{"formula": "HfSi2", "sg": "P6222", "case": "on the lattice of VSi2", "xc": "DFT (PBEsol)", "density of states within about 0.2 eV of the Fermi level [states/eV per atom]": 0.340}
{"formula": "AgIn", "sg": "Cmcm", "xc": "hybrid DFT (HSE06)", "density of states within about 0.2 eV of the Fermi level [states/eV per atom]": 0.243}
{"formula": "ZnSn2", "sg": "Fm-3m", "xc": "r2SCAN+rVV10", "remark": "doubtful: the k-mesh, or the interpolation on it, may be too coarse", "density of states within about 0.2 eV of the Fermi level [states/eV per atom]": 0.152, "mean Fermi velocity [10⁵ m/s]": 7.066}
{"formula": "CsKHgF6", "sg": "P3m1", "case": "cell parameters taken from CsRbHgF6", "xc": "r2SCAN+rVV10", "remark": "doubtful: the average over energy may be far from the value at the Fermi level itself, and can even change the other way", "density of states within about 0.2 eV of the Fermi level [states/eV per atom]": 1.031}
{"formula": "Zn3Ga", "sg": "R-3m", "xc": "DFT-LDA", "density of states within about 0.2 eV of the Fermi level [states/eV per atom]": 0.279, "mean Fermi velocity [10⁵ m/s]": 11.54}
{"formula": "TiAg", "sg": "Pmma", "case": "under biaxial strain of -2.4% in the (010) plane", "xc": "LDA+SOC", "density of states within about 0.2 eV of the Fermi level [states/eV per atom]": 1.320, "largest spin moment on one atom [μB]": 0.589, "largest orbital moment on one atom, in size [μB]": 0.006}
{"formula": "IrPtCu", "sg": "P4/nmm", "xc": "DFT (PBEsol)", "density of states within about 0.2 eV of the Fermi level [states/eV per atom]": 0.634, "shear modulus (Hill average) [GPa]": 127.9, "Young's modulus (Hill average) [GPa]": 330.1, "elastic constant C11 [GPa]": 491.6, "elastic constant C12 [GPa]": 144.4, "elastic constant C13 [GPa]": 201.9}
{"formula": "Fe5In", "sg": "P-3m1", "xc": "MS2", "density of states within about 0.2 eV of the Fermi level [states/eV per atom]": 0.553, "spin polarisation near the Fermi level [%]": -16.92, "largest spin moment on one atom [μB]": 2.683}
{"formula": "Ba2As", "sg": "I4/mmm", "case": "-1.5% biaxial strain in the (100) plane", "xc": "DFT-LDA", "density of states within about 0.2 eV of the Fermi level [states/eV per atom]": 0.621}
{"formula": "WCu2Ni", "sg": "Pmmm", "xc": "DFT (PBEsol)", "density of states within about 0.2 eV of the Fermi level [states/eV per atom]": 0.679, "shear modulus (Hill average) [GPa]": 65.44, "Young's modulus (Hill average) [GPa]": 178.8, "Drude plasma energy (mean over directions) [eV]": 5.454, "resistivity times mean free path, ρλ (mean over directions) [10⁻¹⁶ Ω m²]": 8.226, "Poisson's ratio (Hill average)": 0.366}
{"formula": "PdIr2Si2", "sg": "P-3m1", "xc": "DFT-LDA", "density of states within about 0.2 eV of the Fermi level [states/eV per atom]": 0.541}
{"formula": "SnSi7", "sg": "P3m1", "xc": "DFT (PBEsol)", "density of states within about 0.2 eV of the Fermi level [states/eV per atom]": 0.109}
{"formula": "CoRu3Ni4", "sg": "P4/mmm", "case": "cell parameters taken from CoPt3Ni4", "xc": "PBEsol+SOC", "density of states within about 0.2 eV of the Fermi level [states/eV per atom]": 1.585, "largest spin moment on one atom [μB]": 1.791, "largest orbital moment on one atom, in size [μB]": 0.116}
{"formula": "Tl2Ga2AlSb5", "sg": "R3m", "xc": "DFT (PBEsol)", "density of states within about 0.2 eV of the Fermi level [states/eV per atom]": 0.073}
{"formula": "BaAu", "sg": "R-3m", "xc": "DFT (PBEsol)", "remark": "doubtful", "density of states within about 0.2 eV of the Fermi level [states/eV per atom]": 0.662, "mean Fermi velocity [10⁵ m/s]": 3.623, "Drude plasma energy (mean over directions) [eV]": 2.741, "Drude plasma energy (along c) [eV]": 2.792}
{"formula": "Nb2IrZn", "sg": "P4/mmm", "xc": "MS2", "density of states within about 0.2 eV of the Fermi level [states/eV per atom]": 0.761, "mean Fermi velocity [10⁵ m/s]": 4.560}